Within GGA-PBEsol, the (110) surface of Ta3Mo2Fe in P4/mmm (4.5 Å film) is found to have a mean nearest-neighbour (NN) spacing of 2.510 angstrom, a separation of the film's two opposite outermost atomic planes of 2.091 angstrom and a separation of the closest pair of atoms of 2.397 angstrom.
Within r²SCAN, the (11-20) surface plane of trigonal ZrCo2P2 in P-3m1 (slab thickness = 5.4 Å) is found to have a mean nearest-neighbour (NN) spacing of 2.219 angstrom, a separation of the film's two opposite outermost atomic planes of 3.759 angstrom and a separation of the closest pair of atoms of 2.091 angstrom.
The (0 0 1) surface plane of cubic NdP in Fm-3m (slab thickness = 8.7 Å) was studied in GGA-PBEsol, where its mean nearest-neighbour (NN) spacing equals 2.848 angstrom, its separation of the film's two opposite outermost atomic planes equals 5.719 angstrom and its separation of the closest pair of atoms equals 2.837 angstrom.
The (1 0 0) surface plane of tetragonal RaBe2P2 in I4/mmm (slab thickness = 11.3 Å) was studied in HSE06, where its mean nearest-neighbour (NN) spacing equals 2.388 angstrom, its separation of the film's two opposite outermost atomic planes equals 9.614 angstrom and its separation of the closest pair of atoms equals 2.114 angstrom.
The (1 1 0) surface plane of cubic IrRhZnSi in F-43m (slab thickness = 8.4 Å) was studied in r²SCAN, where its mean nearest-neighbour (NN) spacing equals 2.492 angstrom, its separation of the film's two opposite outermost atomic planes equals 7.107 angstrom and its separation of the closest pair of atoms equals 2.421 angstrom.
Within r²SCAN, the (001) surface of LiO2 in Pbca (11.0 Å film) is found to have a mean nearest-neighbour (NN) spacing of 1.551 angstrom, a separation of the film's two opposite outermost atomic planes of 9.864 angstrom and a separation of the closest pair of atoms of 1.332 angstrom.
Within r²SCAN, the (1 0 0) surface plane of tetragonal SrRuGe3 in I4mm (slab thickness = 13.3 Å) is found to have a mean nearest-neighbour (NN) spacing of 2.584 angstrom, a separation of the film's two opposite outermost atomic planes of 11.27 angstrom and a separation of the closest pair of atoms of 2.373 angstrom.
A thin (11-20)-oriented layer of BaYZn2Ge2 (approximately 8 Å thick, indexed in the ordered unit cell, with Li on the outermost Zn sites) was studied in GGA-PBEsol, where its mean nearest-neighbour (NN) spacing equals 2.699 angstrom, its thickness excluding van der Waals radii equals 7.331 angstrom and its shortest interatomic distance between a substituted site and the remainder of the film equals 2.506 angstrom.
The (11-20) surface of CoCu2Al3 in P3m1 (8.2 Å film) was studied in r²SCAN, where its mean nearest-neighbour (NN) spacing equals 2.432 angstrom, its separation of the film's two opposite outermost atomic planes equals 7.002 angstrom and its separation of the closest pair of atoms equals 2.358 angstrom.
Within r²SCAN, the (0 1 0) surface plane of orthorhombic HfZrVN3 in Imm2 (slab thickness = 8.9 Å) is found to have a mean nearest-neighbour (NN) spacing of 2.157 angstrom, a separation of the film's two opposite outermost atomic planes of 6.881 angstrom and a separation of the closest pair of atoms of 2.067 angstrom.
Within r²SCAN, the (10-10) surface plane of hexagonal AuIn in P63/mmc (slab thickness = 14.9 Å) is found to have a mean nearest-neighbour (NN) spacing of 2.796 angstrom, a separation of the film's two opposite outermost atomic planes of 13.04 angstrom and a separation of the closest pair of atoms of 2.767 angstrom.
The (11-20) surface plane of rhombohedral Ca2RhAl in R3m (slab thickness = 6.3 Å) was studied in r²SCAN, where its mean nearest-neighbour (NN) spacing equals 2.681 angstrom, its separation of the film's two opposite outermost atomic planes equals 4.125 angstrom and its separation of the closest pair of atoms equals 2.309 angstrom.
The (1 0 0) surface plane of tetragonal BaPt2As2 in I4/mmm (slab thickness = 4.5 Å) was studied in r²SCAN, where its mean nearest-neighbour (NN) spacing equals 2.653 angstrom, its separation of the film's two opposite outermost atomic planes equals 2.663 angstrom and its separation of the closest pair of atoms equals 2.478 angstrom.
The (11-20) surface plane of hexagonal MgZnGa in P-6m2 (slab thickness = 6.5 Å) was studied in r²SCAN, where its mean nearest-neighbour (NN) spacing equals 2.661 angstrom, its separation of the film's two opposite outermost atomic planes equals 4.659 angstrom and its separation of the closest pair of atoms equals 2.518 angstrom.
A sheet of Y2CI2 in R-3m (1 layer) was studied in HSE06+D3, where its mean nearest-neighbour (NN) spacing equals 2.781 angstrom, its thickness excluding van der Waals radii equals 6.913 angstrom and its a-axis length equals 3.843 angstrom.
The (11-20) surface of Pb3CdS2Se2 in R-3m (10.4 Å film) was studied in HSE06, where its mean nearest-neighbour (NN) spacing equals 2.707 angstrom, its separation of the film's two opposite outermost atomic planes equals 8.839 angstrom and its separation of the closest pair of atoms equals 2.436 angstrom.
Within r²SCAN, the (1 0 0) surface plane of tetragonal ScRhAu2 in I4/mmm (slab thickness = 3.9 Å) is found to have a mean nearest-neighbour (NN) spacing of 2.639 angstrom, a separation of the film's two opposite outermost atomic planes of 2.100 angstrom and a separation of the closest pair of atoms of 2.492 angstrom.
Within r²SCAN, the (001) surface of BaPtGe in P213 (13.5 Å film) is found to have a mean nearest-neighbour (NN) spacing of 2.652 angstrom, a separation of the film's two opposite outermost atomic planes of 12.06 angstrom and a separation of the closest pair of atoms of 2.383 angstrom.
A freestanding sheet of 1T-HfS2 (1-layer slab) was studied in r2SCAN+D3(BJ), where its mean nearest-neighbour (NN) spacing equals 2.537 angstrom, its thickness excluding van der Waals radii equals 2.866 angstrom and its a-axis length equals 3.627 angstrom.
Within r²SCAN, the (1 0 0) surface plane of monoclinic Pt2NiCu3 in C2/m (slab thickness = 7.8 Å) is found to have a mean nearest-neighbour (NN) spacing of 2.519 angstrom, a separation of the film's two opposite outermost atomic planes of 6.385 angstrom and a separation of the closest pair of atoms of 2.497 angstrom.
The (1 0 0) surface plane of tetragonal YPt2GaSi in P4/nmm (slab thickness = 6.2 Å) was studied in r²SCAN, where its mean nearest-neighbour (NN) spacing equals 2.543 angstrom, its separation of the film's two opposite outermost atomic planes equals 4.459 angstrom and its separation of the closest pair of atoms equals 2.329 angstrom.
Within r²SCAN, the (110) surface of Y5Ir4Ni in P4/mmm (9.4 Å film) is found to have a mean nearest-neighbour (NN) spacing of 2.816 angstrom, a separation of the film's two opposite outermost atomic planes of 7.413 angstrom and a separation of the closest pair of atoms of 2.663 angstrom.
The (1 1 0) surface plane of monoclinic Sr2Pd2Zn3 in C2/m (slab thickness = 11.4 Å) was studied in r²SCAN, where its mean nearest-neighbour (NN) spacing equals 2.703 angstrom, its separation of the film's two opposite outermost atomic planes equals 10.46 angstrom and its separation of the closest pair of atoms equals 2.467 angstrom.
Within r²SCAN, the (0 0 1) surface plane of cubic Al5Se8 in F-43m (slab thickness = 15.6 Å) is found to have a mean nearest-neighbour (NN) spacing of 2.451 angstrom, a separation of the film's two opposite outermost atomic planes of 13.62 angstrom and a separation of the closest pair of atoms of 2.361 angstrom.